{"compound": "the gas-phase dissociative ionization e⁻ + RhCp(vtms) → RhCp + SiMe3(vinyl)⁺ + 2 e⁻", "system": "vtms: vinyltrimethylsilane", "method": "PBE0-D3(BJ)//ωB97X-D3(BJ)", "remark": "not checked against measurements", "thermochemical threshold at 0 K [eV]": 11.20}
{"compound": "gas-phase dissociative ionization e⁻ + Co(EtCp)(OH) → Co(EtCp)⁺ + OH + 2 e⁻", "method": "B2GP-PLYP-D3(BJ)//ωB97X-D3(BJ)", "remark": "not checked against measurements", "thermochemical threshold at 0 K [eV]": 10.79}
{"compound": "gas-phase dissociative ionization e⁻ + LaH(OiPr)2 → LaH(OiPr)⁺ + OiPr + 2 e⁻", "method": "PBE0-D3(BJ)//ωB97X-D3(BJ)", "remark": "not checked against measurements", "thermochemical threshold at 0 K [eV]": 9.74}
{"compound": "gas-phase dissociative electron attachment e⁻ + InCl2(hfac) → InCl(hfac) + Cl⁻", "system": "hfac: hexafluoroacetylacetonato", "method": "PBE0-D3(BJ)//ωB97X-D3(BJ)", "remark": "not checked against measurements", "thermochemical threshold at 0 K [eV]": 0.27}
{"compound": "gas-phase dissociative electron attachment e⁻ + LaH(OEt)2 → LaH(OEt)⁻ + OEt", "method": "ωB97M-V//ωB97X-D3(BJ)", "remark": "not checked against measurements; a structure keeps a stray imaginary mode", "thermochemical threshold at 0 K [eV]": 4.14}
{"compound": "gas-phase dissociative electron attachment e⁻ + P(NEtMe)2(OH) → P(NEtMe)2⁻ + OH", "method": "PBE0-D3(BJ)//ωB97X-D3(BJ)", "remark": "not checked against measurements", "thermochemical threshold at 0 K [eV]": 3.49}
{"compound": "ion-pair process e⁻ + SnH₃(NiPr₂)(g) → SnH₃⁻(g) + NiPr₂⁺(g, rearranged) + e⁻", "method": "PBE0-D3(BJ)//ωB97X-D3(BJ)", "remark": "not checked against measurements", "thermochemical threshold at 0 K [eV]": 5.17}
{"compound": "gas-phase dissociative electron attachment e⁻ + VH(OEt)3 → VH(OEt)2 + OEt⁻", "method": "PBE0-D3(BJ)//ωB97X-D3(BJ)", "remark": "not checked against measurements", "thermochemical threshold at 0 K [eV]": 1.71}